Simulation summary

According to DFT (LDA), BN (F-43m) (-0.5% biaxial strain in the (111) plane) has an energy relative to the unstrained cell of 1.003 meV/atom and a mean in-plane stress, positive in tension of -5.658 GPa. According to PET-OMat-S (machine-learned potential), InAl₄SbAs₄ (Imm2) (+1.5% equibiaxial strain in (001), other strain components zero) has an energy relative to the unstrained cell of 4.671 meV/atom and a mean in-plane stress, positive in tension of 1.864 GPa. At the PET-OMat-S (machine-learned potential) level, Heusler Co2MnGa (Fm-3m) (+2% biaxial strain in the (111) plane, other dimensions held) shows an energy relative to the unstrained cell of 12.42 meV/atom and a mean in-plane stress, positive in tension of 8.062 GPa. According to DFT (PBEsol), cubic CeO₂ (applied [001]–[110] shear of +4.5%) has an energy relative to the unstrained cell of 4.997 meV/atom and a shear stress of 2.713 GPa. According to DFT (PBEsol), Hf2S (P63/mmc) (+2.4% biaxial strain in the (10-10) plane) has an energy relative to the unstrained cell of 16.95 meV/atom and a mean in-plane stress, positive in tension of 5.901 GPa. At the r2SCAN+rVV10 level, HfZr4Se10 (P-3m1) (+3% uniaxial strain along [11-20], other dimensions held) shows an energy relative to the unstrained cell of 8.137 meV/atom and a uniaxial stress, positive in tension of 3.311 GPa. According to DFT (PBEsol), Sn₂Ge₃S₂Te₃ (Cm) (uniaxially strained by +1% along [100], zero transverse strain) has an energy relative to the unstrained cell of 0.487 meV/atom and a uniaxial stress, positive in tension of 0.609 GPa. According to DFT (PBEsol), Rb₂TlInO₄ (P2/m) (-1% isotropic strain within the (010) plane) has an energy relative to the unstrained cell of 1.528 meV/atom and a mean in-plane stress, positive in tension of -1.552 GPa. According to r2SCAN+D3(BJ), RbHS (Cmcm) (+2% equibiaxial strain in (001), other strain components zero) has an energy relative to the unstrained cell of 1.920 meV/atom and a mean in-plane stress, positive in tension of 0.587 GPa. According to DFT (r2SCAN), MgCaO₂ (R3̄m) (-1.6% isotropic strain within the (0001) plane) has an energy relative to the unstrained cell of 5.690 meV/atom and a mean in-plane stress, positive in tension of -5.088 GPa. At the DFT (r2SCAN) level, hexagonal LiO (P6₃/mmc) (-0.8% isotropic strain within the (101̄0) plane) shows an energy relative to the unstrained cell of 0.908 meV/atom and a mean in-plane stress, positive in tension of -1.604 GPa. According to BEEF-vdW, Hf2SnS3Se3 (P3m1) (-1.5% biaxial strain in the (0001) plane) has an energy relative to the unstrained cell of 5.079 meV/atom and a mean in-plane stress, positive in tension of -2.067 GPa. At the vdW-DF2 level, GaAl₃PAs₃ (Cm) (-0.5% isotropic strain within the (010) plane) shows an energy relative to the unstrained cell of 0.527 meV/atom and a mean in-plane stress, positive in tension of -0.686 GPa. According to hybrid DFT (HSE06), tau-MnAl (-2.4% isotropic strain within the (110) plane) (remark: doubtful) has an energy relative to the unstrained cell of 11.79 meV/atom and a mean in-plane stress, positive in tension of -5.147 GPa. According to DFT (PBEsol), moganite (SiO₂) (+0.5% isotropic strain within the (010) plane) has an energy relative to the unstrained cell of 0.151 meV/atom and a mean in-plane stress, positive in tension of 0.387 GPa. According to PET-OMat-S (machine-learned potential), MgSe₂ (R3̄m) (+3.6% isotropic strain within the (0001) plane) has an energy relative to the unstrained cell of 15.55 meV/atom and a mean in-plane stress, positive in tension of 2.579 GPa. At the DFT (PBEsol) level, zinc-blende ZnS (F-43m) (+3% uniaxial strain along [110]) shows an energy relative to the unstrained cell of 4.769 meV/atom and a uniaxial stress, positive in tension of 2.730 GPa. At the SevenNet-l3i5 (machine-learned potential) level, TiSi₃C₄ (Pmm2) (+1% equibiaxial strain in (001), other strain components zero) shows an energy relative to the unstrained cell of 2.755 meV/atom and a mean in-plane stress, positive in tension of 3.947 GPa. According to WC, hexagonal CdS (applied [0001]–[11̄00] shear of +2.25%) has an energy relative to the unstrained cell of 0.589 meV/atom and a shear stress of 0.336 GPa. According to DFT (PBEsol), NH4At (Imm2) (+2% biaxial strain in the (001) plane) has an energy relative to the unstrained cell of 0.810 meV/atom and a mean in-plane stress, positive in tension of 0.358 GPa. According to BLYP+D3, B1 CaO (-2% isotropic strain within the (110) plane) has an energy relative to the unstrained cell of 8.824 meV/atom and a mean in-plane stress, positive in tension of -5.273 GPa. At the GFN1-xTB (tight binding) level, Al₃GaP₂As₂ (Amm2) (uniaxially strained by +1.6% along [100], zero transverse strain) shows an energy relative to the unstrained cell of 2.039 meV/atom and a uniaxial stress, positive in tension of 1.828 GPa. According to DFT (PBEsol), zinc blende AlP (-1% isotropic strain within the (110) plane) has an energy relative to the unstrained cell of 2.253 meV/atom and a mean in-plane stress, positive in tension of -1.761 GPa. According to DFT (PBEsol), Cd₂Ge₂AsP₃ (C2) (uniaxial strain ε = -2% along [100]) has an energy relative to the unstrained cell of 2.136 meV/atom and a uniaxial stress, positive in tension of -1.481 GPa. At the PET-OMat-S (machine-learned potential) level, gamma''-NbNi3 (I4/mmm) (+1% uniaxial strain along [001]) shows an energy relative to the unstrained cell of 0.617 meV/atom and a uniaxial stress, positive in tension of 1.675 GPa. At the PET-OMAD-S (machine-learned potential) level, body-centered cubic Mo (+1.6% isotropic strain within the (111) plane) shows an energy relative to the unstrained cell of 8.063 meV/atom and a mean in-plane stress, positive in tension of 5.315 GPa. According to AM05, Ag₂O₃ (Fdd2) (uniaxial strain ε = -1.5% along [001]) has an energy relative to the unstrained cell of 0.417 meV/atom and a uniaxial stress, positive in tension of -0.498 GPa. According to vdW-DF3-opt1, Al₂GaB₂P₅ (Cm) (uniaxially strained by +4.5% along [010], zero transverse strain) has an energy relative to the unstrained cell of 18.04 meV/atom and a uniaxial stress, positive in tension of 7.514 GPa. According to PET-OMAD-S (machine-learned potential), orthorhombic NiSi (Pnma) (+2% equibiaxial strain in (100), other strain components zero) has an energy relative to the unstrained cell of 10.35 meV/atom and a mean in-plane stress, positive in tension of 6.716 GPa. According to r2SCAN+D3(BJ), HfSnS₄ (P3m1) (uniaxial strain ε = +4.5% along [11̄00]) has an energy relative to the unstrained cell of 18.03 meV/atom and a uniaxial stress, positive in tension of 5.507 GPa. At the DFT (PBEsol) level, cubic AlN (F4̄3m) (uniaxial strain ε = -1.5% along [111]) shows an energy relative to the unstrained cell of 3.152 meV/atom and a uniaxial stress, positive in tension of -6.295 GPa. According to GFN1-xTB (tight binding), NbTi₅C₆ (P3̄m1) (uniaxial strain ε = -1.5% along [0001]) has an energy relative to the unstrained cell of 2.254 meV/atom and a uniaxial stress, positive in tension of -5.071 GPa.